Relaxed structures from a DFT study of interstitial Li at the Si core of the 90° Shockley partial in SiC (F-43m)

They can include metastable forms and reference structures, such as a clean host or a free molecule. Learned potentials proposed many of the starting structures, and made any amorphous part.

The defect in the dipole's cell (C288LiSi288, charge +1), relaxed in r2SCAN:
577
Lattice="15.0888 -15.1411 0.0158 16.9147 15.1411 -0.0209 0 0 12.3218" pbc="T T T"
C 12.054 -10.415 0.01
Si 13.836 -9.781 0.009
C 8.444 -7.881 0.017
C 13.825 -7.885 0.007
Si 15.61 -7.256 0.006
C 15.648 -5.364 0.007
C 20.928 -5.379 0.006
Si 22.701 -4.785 0.023
Si 6.59 -4.711 0.014
Si 12.1 -4.733 0.009
Si 17.436 -4.734 0.004
C 22.754 -2.9 0.024
C 27.845 -2.917 0.007
C 6.496 -2.817 0.011
C 12.219 -2.838 0.016
C 17.543 -2.845 0.003
Si 2.868 -2.196 0.011
Si 14.058 -2.201 0.01
C 2.611 -0.309 0.032
C 14.299 -0.315 0.008
Si 0.804 0.322 0.003
Si 6.043 0.364 0.01
C 16.28 2.212 -0.001
C 27.267 2.158 0.005
Si 18.084 2.844 -0.005
Si 29.042 2.828 -0.007
Si 12.835 2.909 0.002
C 18.154 4.734 0.001
C 23.549 4.683 0.029
C 12.869 4.769 0.006
Si 25.352 5.329 0.005
Si 14.633 5.382 0.003
Si 19.951 5.354 0.005
C 9.34 7.244 -0.003
C 14.636 7.256 0.006
C 19.965 7.252 0.003
Si 11.104 7.854 0.02
Si 16.401 7.889 0
Si 21.753 7.883 0.007
C 11.081 9.715 0.047
C 16.362 9.775 -0.004
C 21.725 9.785 -0.003
Si 12.827 10.356 0.006
Si 18.125 10.408 -0.007
C 18.028 12.298 -0.015
Si 14.469 12.908 -0.018
Si 23.545 2.756 0.066
Si 24.524 -2.323 0.171
Si 10.976 0.536 0.181
C 25.057 -0.499 0.606
Si 8.815 0.505 1.157
C 26.59 -0.493 1.316
C 13.051 -12.935 1.546
Si 14.812 -12.296 1.549
C 14.738 -10.407 1.548
C 20.03 -10.367 1.528
Si 16.505 -9.771 1.547
C 11.131 -7.887 1.548
C 16.492 -7.885 1.545
C 21.775 -7.88 1.538
Si 18.262 -7.25 1.544
C 18.294 -5.368 1.544
C 7.548 -5.3 1.549
Si 20.069 -4.752 1.546
Si 9.367 -4.675 1.515
Si 14.778 -4.733 1.549
C 20.152 -2.868 1.541
C 9.403 -2.743 1.458
Si 11.344 -2.155 1.532
Si 16.706 -2.204 1.543
C 22.174 -0.381 1.49
C 16.94 -0.317 1.529
Si 18.767 0.312 1.5
Si 30.171 0.311 1.511
C 3.259 2.229 1.531
C 13.65 2.221 1.542
C 18.962 2.2 1.529
C 8.452 2.316 1.454
Si 20.797 2.805 1.534
Si 4.978 2.906 1.514
Si 15.431 2.853 1.542
Si 10.2 2.957 1.53
C 15.496 4.737 1.543
C 20.847 4.71 1.543
C 26.244 4.667 1.539
C 10.219 4.799 1.538
Si 6.694 5.407 1.508
Si 11.991 5.385 1.546
Si 17.277 5.369 1.542
C 17.29 7.259 1.541
C 22.667 7.252 1.55
Si 13.748 7.875 1.548
Si 19.07 7.89 1.541
C 13.713 9.75 1.549
C 19.039 9.787 1.536
Si 15.461 10.395 1.537
Si 20.816 10.428 1.537
C 15.369 12.28 1.524
Si 17.106 12.93 1.523
C 16.885 14.821 1.518
Si 11.131 -9.807 1.552
Si 12.933 -7.26 1.55
Si 23.546 -7.291 1.55
Si 7.543 -7.237 1.561
C 12.971 -5.358 1.553
C 23.543 -5.445 1.559
Si 25.292 -4.837 1.626
C 3.818 -2.814 1.557
C 14.888 -2.839 1.554
Si 21.927 -2.271 1.554
Si 26.965 -2.329 1.555
Si 5.594 -2.147 1.577
C 5.341 -0.259 1.607
C 11.773 -0.301 1.609
Si 3.475 0.345 1.561
Si 13.52 0.331 1.569
Si 26.269 2.726 1.552
Si 22.654 5.327 1.568
C 11.988 7.244 1.557
C 25.264 -2.995 1.715
C 24.385 2.108 1.657
Si 23.922 0.233 1.87
C 9.094 -0.279 2.884
Si 8.595 -2.107 3.03
C 29.276 -0.336 3.01
Si 21.344 0.27 3.019
Si 27.4 0.264 2.963
Si 7.577 2.948 3.011
C 7.58 4.801 3.039
C 15.714 -12.927 3.087
Si 17.461 -12.285 3.09
C 12.05 -10.422 3.089
C 17.394 -10.402 3.085
Si 13.834 -9.785 3.087
Si 19.148 -9.759 3.079
C 8.442 -7.884 3.097
C 13.825 -7.889 3.087
C 19.132 -7.888 3.081
Si 15.609 -7.258 3.085
Si 20.895 -7.271 3.08
Si 10.237 -7.236 3.086
C 15.649 -5.367 3.086
C 20.905 -5.415 3.085
C 10.258 -5.305 3.075
Si 22.671 -4.844 3.092
Si 12.083 -4.709 3.09
Si 17.435 -4.735 3.084
Si 6.649 -4.641 3.096
C 22.678 -3.019 3.09
C 27.848 -2.903 3.102
C 12.166 -2.807 3.098
C 17.54 -2.847 3.083
C 6.644 -2.67 3.093
Si 2.86 -2.199 3.09
Si 14.032 -2.192 3.094
Si 19.331 -2.222 3.079
C 2.623 -0.307 3.084
C 14.305 -0.309 3.118
C 19.55 -0.334 3.058
Si 0.819 0.323 3.068
Si 10.866 0.35 3.102
Si 16.114 0.325 3.089
C 11.015 2.238 3.06
C 16.287 2.212 3.08
C 21.66 2.158 3.097
C 27.243 2.164 3.065
C 5.823 2.35 3.063
Si 18.09 2.842 3.075
Si 29.031 2.818 3.06
Si 12.793 2.858 3.078
C 12.846 4.735 3.084
C 18.16 4.736 3.079
C 23.546 4.682 3.129
Si 25.352 5.326 3.087
Si 9.342 5.403 3.074
Si 14.62 5.365 3.083
Si 19.957 5.358 3.083
C 14.628 7.245 3.085
C 9.338 7.254 3.082
C 19.977 7.264 3.08
Si 11.107 7.849 3.103
Si 16.396 7.883 3.081
Si 21.77 7.903 3.086
C 11.091 9.7 3.13
C 16.359 9.77 3.077
C 21.761 9.829 3.076
Si 12.826 10.359 3.095
Si 18.121 10.406 3.074
C 18.023 12.295 3.065
Si 14.463 12.917 3.056
Si 6.012 0.501 3.212
Si 23.534 2.757 3.186
Si 24.358 -2.347 3.267
C 23.846 -0.513 3.732
Si 8.106 0.512 4.247
C 22.307 -0.501 4.405
C 26.734 -0.38 4.548
C 8.438 2.32 4.546
C 13.036 -12.939 4.621
Si 14.805 -12.302 4.626
C 14.734 -10.411 4.627
C 20.029 -10.363 4.627
Si 11.149 -9.783 4.63
Si 16.502 -9.774 4.625
C 11.141 -7.873 4.625
C 16.489 -7.888 4.625
C 21.778 -7.88 4.62
Si 12.937 -7.252 4.626
Si 18.259 -7.254 4.621
Si 23.546 -7.281 4.637
Si 7.543 -7.234 4.638
C 12.974 -5.353 4.623
C 18.289 -5.375 4.624
C 23.545 -5.428 4.645
C 7.549 -5.301 4.634
Si 20.063 -4.765 4.623
Si 9.363 -4.666 4.626
Si 14.779 -4.732 4.625
C 20.139 -2.892 4.621
C 3.805 -2.832 4.623
C 14.889 -2.842 4.626
C 9.402 -2.734 4.623
Si 21.91 -2.328 4.612
Si 26.96 -2.272 4.632
Si 16.705 -2.204 4.622
Si 5.57 -2.145 4.629
C 16.944 -0.319 4.624
Si 3.414 0.336 4.643
Si 18.748 0.316 4.604
Si 30.15 0.309 4.569
C 3.252 2.229 4.619
C 13.636 2.221 4.622
C 18.951 2.206 4.618
Si 15.426 2.848 4.618
Si 20.778 2.82 4.622
Si 26.339 2.806 4.637
Si 4.975 2.912 4.615
Si 10.194 2.905 4.598
C 15.493 4.735 4.622
C 20.84 4.721 4.628
C 26.279 4.712 4.622
C 10.215 4.768 4.609
Si 22.648 5.34 4.649
Si 6.697 5.402 4.591
Si 11.984 5.372 4.627
Si 17.276 5.366 4.62
C 11.986 7.236 4.638
C 17.289 7.256 4.62
C 22.664 7.259 4.631
Si 13.747 7.868 4.627
Si 19.069 7.886 4.62
C 13.715 9.741 4.628
C 19.036 9.78 4.614
Si 15.461 10.396 4.616
Si 20.812 10.42 4.614
C 15.368 12.286 4.602
Si 17.106 12.931 4.601
C 16.886 14.824 4.581
Si 25.301 -4.825 4.684
C 25.278 -2.974 4.74
Si 11.296 -2.156 4.654
C 5.161 -0.282 4.676
C 11.573 -0.271 4.7
Si 13.442 0.342 4.651
C 24.558 2.142 4.741
Si 24.989 0.259 4.954
C 7.825 -0.282 5.965
Si 21.517 0.26 6.049
Si 8.316 -2.137 6.092
C 19.638 -0.337 6.103
C 29.36 -0.339 6.125
Si 27.566 0.263 6.081
C 21.692 2.159 6.138
C 5.871 2.259 6.141
Si 7.583 2.938 6.097
C 7.577 4.791 6.126
Si 9.343 5.391 6.146
C 18.028 12.298 6.145
Si 14.469 12.907 6.143
C 15.706 -12.927 6.168
Si 17.452 -12.283 6.167
C 12.054 -10.415 6.171
C 17.393 -10.397 6.165
Si 13.836 -9.781 6.169
Si 19.144 -9.739 6.158
C 8.443 -7.88 6.178
C 13.825 -7.885 6.167
C 19.137 -7.867 6.161
Si 15.61 -7.256 6.166
Si 20.906 -7.251 6.159
Si 10.241 -7.243 6.165
C 15.648 -5.365 6.166
C 20.928 -5.379 6.166
C 10.273 -5.327 6.153
Si 22.701 -4.784 6.183
Si 6.598 -4.696 6.172
Si 12.093 -4.719 6.162
Si 17.436 -4.734 6.164
C 22.755 -2.9 6.185
C 27.845 -2.917 6.168
C 6.523 -2.802 6.167
C 12.197 -2.825 6.163
C 17.543 -2.845 6.161
Si 2.869 -2.196 6.17
Si 14.04 -2.198 6.164
Si 19.342 -2.22 6.153
C 2.609 -0.309 6.186
C 14.296 -0.315 6.166
Si 0.804 0.322 6.161
Si 16.099 0.324 6.153
Si 6.045 0.366 6.17
C 16.279 2.212 6.16
C 27.267 2.158 6.166
C 11.07 2.346 6.155
Si 18.083 2.844 6.156
Si 23.545 2.756 6.226
Si 29.042 2.829 6.154
Si 12.825 2.901 6.161
C 18.154 4.734 6.162
C 23.55 4.683 6.19
C 12.866 4.764 6.167
Si 25.352 5.33 6.166
Si 14.63 5.379 6.164
Si 19.951 5.355 6.166
C 9.339 7.243 6.158
C 14.636 7.255 6.167
C 19.967 7.254 6.163
Si 11.104 7.853 6.18
Si 16.4 7.888 6.161
Si 21.755 7.887 6.168
C 11.081 9.715 6.208
C 16.362 9.774 6.157
C 21.731 9.79 6.158
Si 12.827 10.356 6.167
Si 18.125 10.408 6.154
Si 24.524 -2.323 6.331
Si 10.915 0.503 6.3
C 25.057 -0.499 6.767
Si 8.813 0.513 7.327
C 26.591 -0.493 7.477
C 9.411 -2.728 7.614
C 8.444 2.323 7.627
C 13.051 -12.935 7.707
Si 14.811 -12.296 7.709
C 14.738 -10.407 7.708
C 20.027 -10.36 7.686
Si 11.131 -9.806 7.713
Si 16.505 -9.771 7.706
C 11.131 -7.886 7.708
C 16.492 -7.885 7.705
C 21.774 -7.876 7.696
Si 12.933 -7.26 7.707
Si 23.546 -7.29 7.71
Si 7.545 -7.233 7.72
Si 18.262 -7.249 7.703
C 12.971 -5.358 7.706
C 18.294 -5.368 7.704
C 23.543 -5.444 7.72
C 7.55 -5.296 7.709
Si 20.069 -4.752 7.706
Si 9.367 -4.665 7.67
Si 14.779 -4.733 7.706
C 20.152 -2.868 7.701
C 3.821 -2.814 7.715
C 14.888 -2.839 7.706
Si 21.927 -2.271 7.715
Si 26.965 -2.329 7.716
Si 11.343 -2.156 7.686
Si 16.706 -2.204 7.699
Si 5.601 -2.146 7.723
C 22.174 -0.381 7.651
C 11.76 -0.303 7.75
C 16.94 -0.318 7.688
Si 3.463 0.346 7.715
Si 13.509 0.33 7.72
Si 18.767 0.312 7.66
Si 30.171 0.312 7.671
C 3.254 2.23 7.689
C 13.648 2.219 7.703
C 18.962 2.2 7.69
Si 26.269 2.726 7.713
Si 20.798 2.805 7.695
Si 4.97 2.915 7.666
Si 15.429 2.852 7.702
Si 10.197 2.954 7.683
C 15.495 4.737 7.704
C 20.847 4.71 7.704
C 26.244 4.667 7.7
C 10.218 4.798 7.699
Si 22.655 5.328 7.729
Si 6.691 5.412 7.661
Si 11.99 5.384 7.705
Si 17.276 5.369 7.702
C 11.988 7.244 7.718
C 17.29 7.259 7.702
C 22.668 7.253 7.711
Si 13.748 7.874 7.708
Si 19.07 7.891 7.702
C 13.713 9.749 7.71
C 19.04 9.787 7.697
Si 15.461 10.395 7.697
Si 20.818 10.429 7.696
C 15.369 12.28 7.684
Si 17.106 12.93 7.683
C 16.885 14.821 7.677
Si 25.292 -4.837 7.786
C 5.322 -0.258 7.759
C 24.385 2.108 7.818
C 25.264 -2.994 7.876
Si 23.922 0.233 8.031
C 9.076 -0.262 9.085
Si 27.401 0.265 9.124
C 15.712 -12.926 9.248
C 12.051 -10.422 9.249
C 17.394 -10.402 9.246
Si 13.834 -9.785 9.248
Si 19.146 -9.756 9.239
C 13.825 -7.889 9.247
C 19.132 -7.886 9.243
Si 15.61 -7.258 9.246
Si 20.895 -7.27 9.24
Si 10.238 -7.236 9.246
C 15.649 -5.367 9.245
C 20.904 -5.414 9.246
C 10.26 -5.3 9.234
Si 12.091 -4.722 9.244
Si 17.436 -4.735 9.244
C 12.19 -2.821 9.243
C 17.54 -2.847 9.241
Si 2.86 -2.198 9.247
Si 14.049 -2.194 9.247
Si 19.331 -2.222 9.238
Si 8.572 -2.121 9.167
C 2.619 -0.306 9.245
C 19.55 -0.334 9.218
C 29.277 -0.336 9.171
Si 0.816 0.323 9.23
Si 16.114 0.325 9.247
Si 21.344 0.27 9.18
Si 10.886 0.371 9.23
C 11.016 2.244 9.222
C 16.287 2.212 9.24
C 27.243 2.164 9.226
C 5.806 2.368 9.219
Si 18.091 2.842 9.235
Si 29.031 2.818 9.221
Si 12.797 2.861 9.237
Si 7.562 2.977 9.16
C 12.846 4.737 9.245
C 18.16 4.736 9.24
C 7.574 4.818 9.198
Si 25.352 5.326 9.248
Si 9.341 5.407 9.233
Si 14.621 5.365 9.243
Si 19.958 5.358 9.244
C 14.629 7.245 9.246
C 9.338 7.256 9.243
C 19.977 7.265 9.241
Si 16.396 7.883 9.242
Si 21.771 7.903 9.246
C 16.359 9.77 9.238
C 21.761 9.829 9.237
Si 18.121 10.406 9.234
C 18.023 12.295 9.225
Si 14.464 12.917 9.216
Si 17.459 -12.284 9.25
C 8.443 -7.883 9.258
Si 22.671 -4.844 9.253
Si 6.648 -4.645 9.254
C 22.678 -3.018 9.251
C 27.848 -2.903 9.263
C 6.641 -2.669 9.252
C 14.301 -0.31 9.273
Si 5.95 0.517 9.349
C 21.66 2.158 9.258
Si 23.534 2.757 9.347
C 23.547 4.682 9.29
Si 11.107 7.85 9.263
C 11.091 9.7 9.29
Si 12.827 10.359 9.255
Si 24.358 -2.347 9.428
C 23.846 -0.513 9.893
Si 7.996 0.591 10.352
C 22.307 -0.501 10.566
C 26.734 -0.38 10.709
Si 30.15 0.309 10.731
C 8.421 2.349 10.7
C 16.887 14.824 10.744
C 13.037 -12.939 10.783
Si 14.806 -12.301 10.788
C 14.734 -10.41 10.789
C 20.027 -10.359 10.79
Si 11.15 -9.784 10.79
Si 16.502 -9.774 10.787
C 11.141 -7.874 10.785
C 16.489 -7.888 10.787
C 21.777 -7.875 10.782
Si 12.938 -7.255 10.787
Si 18.259 -7.254 10.783
Si 23.546 -7.279 10.799
Si 7.544 -7.237 10.799
C 12.976 -5.357 10.784
C 18.289 -5.375 10.785
C 23.545 -5.427 10.806
C 7.55 -5.298 10.796
Si 20.063 -4.765 10.784
Si 25.301 -4.825 10.845
Si 9.368 -4.675 10.789
Si 14.782 -4.734 10.786
C 20.138 -2.892 10.782
C 3.802 -2.833 10.783
C 14.894 -2.843 10.786
C 9.404 -2.734 10.79
Si 21.91 -2.328 10.773
Si 26.96 -2.272 10.793
Si 11.388 -2.215 10.807
Si 16.709 -2.204 10.783
Si 5.561 -2.146 10.785
C 5.154 -0.282 10.837
C 16.944 -0.318 10.783
Si 3.405 0.337 10.807
Si 13.458 0.343 10.81
Si 18.748 0.316 10.765
C 3.249 2.23 10.781
C 13.637 2.222 10.783
C 18.951 2.206 10.779
Si 15.429 2.849 10.779
Si 20.778 2.82 10.782
Si 26.339 2.806 10.798
Si 4.968 2.918 10.778
Si 10.189 2.909 10.757
C 15.493 4.735 10.783
C 20.84 4.721 10.788
C 26.279 4.712 10.783
C 10.213 4.769 10.769
Si 22.648 5.339 10.81
Si 6.694 5.409 10.754
Si 11.984 5.374 10.787
Si 17.276 5.366 10.781
C 11.986 7.237 10.799
C 17.289 7.255 10.781
C 22.665 7.26 10.792
Si 13.748 7.869 10.788
Si 19.069 7.885 10.781
C 13.715 9.742 10.789
C 19.035 9.779 10.774
Si 15.461 10.396 10.777
Si 20.81 10.419 10.774
C 15.368 12.286 10.763
Si 17.107 12.931 10.762
C 25.278 -2.974 10.901
C 11.583 -0.28 10.859
C 24.558 2.142 10.902
Li 9.621 -0.745 11.047
Si 24.989 0.259 11.115
C 7.833 -0.289 12.092
Si 21.517 0.26 12.21
Si 27.566 0.263 12.242
C 15.706 -12.927 12.33
Si 17.453 -12.283 12.332
C 17.394 -10.397 12.328
Si 19.145 -9.739 12.323
C 19.137 -7.868 12.324
Si 20.906 -7.251 12.323
Si 10.243 -7.247 12.327
C 10.276 -5.329 12.316
Si 8.268 -2.197 12.301
Si 19.342 -2.22 12.315
C 19.637 -0.337 12.265
C 29.36 -0.339 12.287
Si 16.103 0.325 12.315
C 21.691 2.159 12.299
C 5.872 2.257 12.3
C 11.076 2.361 12.316
Si 7.579 2.948 12.262
C 7.576 4.797 12.289
Si 9.342 5.393 12.309
